Simulation summary

Task: estimate the r2SCAN meta-GGA result for the samarium ruthenium silicide SmRu2Si2 (space group Pnma, no. 62).
Answer: ΔE_f -0.9 eV atom⁻¹

Q: What does r2SCAN meta-GGA give for the titanium tantalum carbide Ti6Ta2C7 (space group Fm-3m, no. 225)?
A: The ΔE_f is -0.9 eV atom⁻¹.

Q: What does r2SCAN+U give for Ba3CaLaFe5O13 (space group P4/mmm, no. 123)?
A: The ΔE_f is -2.5 eV atom⁻¹.

Task: estimate the r2SCANh result for the tin telluride SnTe (space group I4/m, no. 87).
Answer: ΔE_f -0.2 eV atom⁻¹
Measurements on SnTe (Fm-3m) find a formation enthalpy of -59.4 kJ/mol.